Computed values

compound	symmetry	case	functional	result
trigonal Li2O4SiSr	#152	-	r2SCAN	maximum polar LO phonon wavenumber 977 cm^-1
monoclinic P2Se6TbTl	#4	-	r²SCAN+rVV10	square root of the per-axis mean-square displacement (MSD) of Tl at 0 K 0.046 Å; square root of the per-axis mean-square displacement (MSD) of Tb at 0 K 0.037 Å; square root of the per-axis mean-square displacement (MSD) of P at 0 K 0.047 Å; square root of the per-axis mean-square displacement (MSD) of Se at 0 K 0.046 Å
monoclinic LaS3Sb	#14	-	r²SCAN+rVV10 and r²SCAN	average longitudinal optical (LO) phonon energy 26 meV
KC8	Fddd	-	r2SCAN	transition temperature Tc calculated with μ* set to 0.10 3.4 K; transition temperature Tc calculated with μ* set to 0.16 0.52 K
trigonal Al4Cr2O9	#165	at T = 300 K	r²SCAN+U	median mean free path Λ of thermal energy carriers 84 nm; median group velocity vg of the heat carriers 5.6 km s⁻¹; median τ of heat-carrying phonons 14 ps
tetragonal AgAlMg2Te4	#121	-	r²SCAN+rVV10	root mean square atomic displacement (Ag, ∥ c, 298 K) 0.183 Å; u_rms of Ag perpendicular to c at 298 K 0.170 Å; root mean square atomic displacement (Mg, ∥ c, 298 K) 0.141 Å; u_rms of Mg perpendicular to c at 298 K 0.141 Å; root mean square atomic displacement (Al, ∥ c, 298 K) 0.119 Å; u_rms of Al perpendicular to c at 298 K 0.122 Å
trigonal Fe3NbO14Si2Sr3	#150	-	r²SCAN+U	root mean square atomic displacement (Sr, ∥ c, 298 K) 0.091 Å; u_rms of Sr perpendicular to c at 298 K 0.098 Å; root mean square atomic displacement (Fe, ∥ c, 298 K) 0.083 Å; u_rms of Fe perpendicular to c at 298 K 0.089 Å; root mean square atomic displacement (Nb, ∥ c, 298 K) 0.071 Å; u_rms of Nb perpendicular to c at 298 K 0.092 Å
triclinic GeK4O4	#2	negative charge carriers (e⁻)	r²SCAN with spin–orbit coupling	Seebeck coefficient S at T = 600 K and doping concentration 1e+18 cm⁻³ -485 uV/K; Seebeck coefficient S at T = 600 K and doping concentration 1e+19 cm⁻³ -289 uV/K; Seebeck coefficient S at T = 600 K and doping concentration 1e+20 cm⁻³ -118 uV/K